Simulation summary

formula  system  method  remark  core-level Al 2p3/2 binding energy (from the vacuum level of the adsorbate-free surface, calibrated to one measured line) [eV]
pristine α-Al2O3(0001)  surface Al atom (bonded to 3 O, and to Cl of the adsorbate; 0.3 Å above the adsorbate-free surface's top heavy atom) beside reacted SiMeCl3 (split into CH3Cl2Si (on Al and O) and Cl (on Al)), coverage 0.73 per nm²  r²SCAN ΔSCF on r²SCAN+rVV10 geometries  its lab check passed, but had no case like this; its calibration, in a metal, may not carry over; other products may be lower  78.87